Computed values

clean W(110) by RPBE on r2SCAN+rVV10 geometries -> WF 4.7 eV
gaseous Si(iBu)Cl3, name: trichloro(isobutyl)silane by ωB97X-D3(BJ) -> net atomic charge of silicon in the Hirshfeld scheme 0.36 e, Hirshfeld charge on the isobutyl ligand -0.02 e, Hirshfeld atomic charge of each Cl -0.11 e
diamond-cubic Ge (space group Fd-3m), nitrogen substitutional, at the measured lattice, charge -1, atom: Ge with 3 Ge at 2.46 to 2.47 Å and 1 N at 3.05 Å, 3.1 Å from the defect by PBEsol ΔSCF on r2SCAN geometries (remark: such values missed their lab check; one k-point can split like atoms by about 0.3 eV) -> Ge 2p core-level binding energy shift from the defect-free crystal -0.92 eV
gaseous HCOF⁺, doublet, cation of: formyl fluoride by ωB97X-D3(BJ) -> harmonic vibrational frequency of mode 1 of 6 (ascending order) 515 cm⁻¹, harmonic vibrational frequency of mode 2 of 6 (ascending order) 1008 cm⁻¹, harmonic vibrational frequency of mode 3 of 6 (ascending order) 1193 cm⁻¹, harmonic vibrational frequency of mode 4 of 6 (ascending order) 1320 cm⁻¹, harmonic vibrational frequency of mode 5 of 6 (ascending order) 1619 cm⁻¹, harmonic vibrational frequency of mode 6 of 6 (ascending order) 3005 cm⁻¹
amorphous Al2O3 with 7.2 OH per nm², reaction O-[C3H9Si]* + Ru(EtCp)2 → O-Ru(EtCp)* + [C3H9Si]EtCp (Ru(EtCp)2 = bis(ethylcyclopentadienyl)ruthenium) at a full inhibitor layer of (dimethylamino)trimethylsilane (bound by SiMe3(NMe2) + H* → SiC3H9* + C2H7N; 2.7 per nm²), 1.11 nm² cell, gas at 10 Pa by transition-state theory on r2SCAN+rVV10 (remark: not checked against measurements; a higher saddle may lie on the way; from a constrained structure, not a true saddle; one patch of a glass that a learned potential made; the slab has a lower form; with estimated vibrations) -> log10(r_net / s⁻¹) per site at 150 °C, competing reactions neglected -44.3, log10(r_net / s⁻¹) per site at 250 °C, competing reactions neglected -36.3, log10(r_net / s⁻¹) per site at 350 °C, competing reactions neglected -30.9
β-Si3N4(0001) functionalized with 6.0 NH2 and 6.0 NH per square nanometer, reaction N-H* + SiH3(NMe2) → N-SiH3* + HNMe2 (first ligand exchange), 1.50 nm² supercell by HSE06-D3(BJ)//r2SCAN+rVV10 (remark: not checked against measurements) -> reactant adsorption energy (negative if bound) -0.43 eV, reaction energy after byproduct desorption, relative to the separated reactants -0.42 eV, relative energy of the adsorbed product state before desorption (separated reactants = 0) -0.69 eV, gaseous product desorption energy 0.27 eV
Y-doped wurtzite AlN with Y on 8.33% of cation sites, filling adjacent (0001) planes one after another, relaxed lattice, Al44Y4N48 simulation cell by r2SCAN (remark: the same calculation in r2SCAN+rVV10 missed its lab check) -> optical dielectric constant normal to the c-axis 4.51, high-frequency relative permittivity ε_∞ along c 4.58
hexagonal GaN, manganese in an interstitial position, chemical potentials referenced to the elemental phases by rev-vdW-DF2 with HSE06 band edges (remark: a lower state may be missing; not checked against measurements) -> formation energy (E_F = E_g/2) 4.44 eV, most stable charge state with the Fermi level at midgap 2 e
the gas-phase reaction BiBr3 → BiBr2 + Br by a collision-limit estimate on r2SCAN-D4//PBE0-D3(BJ) (remark: not checked against measurements) -> common logarithm of an upper bound on the high-pressure-limit rate constant in s⁻¹ at 200 °C -10.7, common logarithm of an upper bound on the high-pressure-limit rate constant in s⁻¹ at 300 °C -5.9, common logarithm of an upper bound on the high-pressure-limit rate constant in s⁻¹ at 400 °C -2.5
H-Si(111) surface with each top Si atom singly terminated, etch step (*Si)3Si• + CHF3(g) → (*Si)3SiF + CHF2(g) (the dangling bond taking F from CHF3), 1.15 nm² surface cell by HSE06-D3(BJ)//r2SCAN+rVV10 with a CCSD(T) cluster correction (remark: this method missed its lab check on barriers; semilocal DFT tends to lower or remove radicals' barriers) -> activation energy from the adsorbed state 1.69 eV, TS energy relative to isolated reactants 1.56 eV, reverse barrier from the adsorbed products 1.98 eV, effective activation energy E_a,eff (largest rise from any state to any subsequent state, desorption included) 1.69 eV
MeNH2 adsorbed on bare monoclinic ZrO2(-111), 0.75 intact molecules per nm² by r2SCAN+rVV10 -> Bader charge on the adsorbate (net, positive for electron loss) 0.07 e, vacuum level shift upon adsorption -0.56 eV
clean Mo(110), full inhibitor layer of hexafluoroacetylacetone (enol) (bound by Hhfac → C5HO2F6* + ½ H2), 1.54 nm² surface unit cell, packing density 2.6 molecules/nm² by RPBE//r2SCAN+rVV10 (remark: r2SCAN+rVV10 missed its lab check on layers' densities and losses) -> total reaction energy of the layer divided by its number of molecules -1.01 eV, reaction energy for reinstating the most weakly bound molecule in the layer -0.10 eV
glassy InGaZnO4, Ga atom (bonded to 4 O; 3.71 Å from the defect) at an O vacancy (charge +2; the missing O was bonded to 2 In, 1 Ga and 1 Zn; nearest metals Zn at 2.5 Å, In at 2.5 Å, Ga at 2.7 Å, In at 2.8 Å and Zn at 3.1 Å) by r2SCAN (remark: not checked against measurements; a learned potential made the glass; without the cell's charged background, about 0.2 eV higher per unit of positive charge; with the core hole its sign may differ) -> initial-state Ga 1s core-level binding energy shift relative to the Ga average in the defect-free film -0.25 eV, Ga 1s binding energy shift in the initial-state approximation, relative to the same atom without the defect 0.01 eV
one Sn atom on defect-free freestanding single-layer 1H-TaS2, adsorbed state, 48-atom supercell of the sheet by rev-vdW-DF2 -> work function on the side with the atom 5.30 eV
tailed-C7 adsorbed on Ru(10-15), tailed-C7: a ring of six bare carbon atoms with a seventh on it by rev-vdW-DF2 -> Bader charge on the adsorbate (net) -1.88 e, adsorbate-induced work function change, one adsorbate per 1.35 nm² 0.28 eV, highest harmonic wavenumber of the adsorbate 1212 cm⁻¹
Co adatom on free-standing 1H-WSe2 monolayer with a WSe_6 vacancy, one W removed with all six nearest Se by r2SCAN+rVV10 (remark: this method missed its lab check; the empty opening is metastable) -> binding energy at the global-minimum site with respect to the free atom, positive if bound 5.18 eV, adsorption energy at the most stable site relative to bulk Co, negative if more stable than the bulk -0.29 eV, relative energy of the deepest site (zero: adatom on pristine sheet) -3.47 eV